(101) surface of α-cristobalite SiO2 at a coverage of 4.9 OCH3 nm⁻², reaction SiMe3(NMe2) → SiMe3* + NMe2* (opening one of the surface's Si-O bonds; SiMe3(NMe2) = (dimethylamino)trimethylsilane), 1.63 nm² cell by rev-vdW-DF2//r²SCAN+rVV10 (remark: not checked against measurements) => reaction energy with the products still adsorbed and the surface annealed, referenced to the separated reactants 2.20 eV
reaction C6H6* → cyclo[CCHCHCHCHCH]* + H* on Al-terminated γ-TiAl(110) by RPBE//rev-vdW-DF2 (remark: not checked against measurements) => Δ_rE for separately adsorbed species 0.35 eV
Si2N2O (amorphous), reaction Si-O + HF → Si-F + H-O of one molecule with one Si-O bond, at one 1.68 Å bond picked for a low product, with the attacked Si bonded to 3 O and 1 N, and the leaving O to 2 Si at an angle of 89° to the bond by r²SCAN+rVV10 (remark: this method missed its lab check on reaction energies; a learned potential made the glass; other bonds change too; the molecule splits at another bond first) => E(product) − E(empty glass) − E(free molecule) -1.38 eV
the reaction CH3Cl* → CH3* + Cl* on N-terminated ε-TaN(10-11) by optB88-vdW//rev-vdW-DF2 (remark: not checked against measurements) => Δ_rE for separately adsorbed species -2.58 eV
surface reaction MoCl4* + Si* → MoCl3* + SiCl* on the Si-terminated Mo3Si(110) surface by optB88-vdW//rev-vdW-DF2 (remark: this method puts whole depositions too far uphill) => Δ_rE for separately adsorbed species -0.33 eV
stepped Cl-covered Si(001)-(2×1) with SB steps of the rebonded type, reaction Si2H6(g) + Cl* → SiH3* + SiH3Cl(g) (exchange with a surface group; the two bonds swap partners) at a surface Si atom that is rebonded to a step, 4.73 nm² cell by HSE06-D3(BJ)//r²SCAN+rVV10 with a ωB97M-V cluster correction (remark: not checked against measurements; other bonds change too; the product isn't quite the equation's) => reaction energy with both reactants and products at infinite separation -0.37 eV, ΔE_rxn from the separated reactants to the adsorbed products, prior to desorption 1.27 eV
the reaction CH3N* → CH3* + N* on Mo(111) by r²SCAN+rVV10//rev-vdW-DF2 (remark: not checked against measurements) => Δ_rE for separately adsorbed species -0.75 eV
the reaction Al(EtCp)Cl2* → AlCl2* + (EtCp)* on Al/Ir-terminated IrAl(110) by RPBE//rev-vdW-DF2 (remark: this method puts whole depositions too far uphill) => Δ_rE for separately adsorbed species -0.27 eV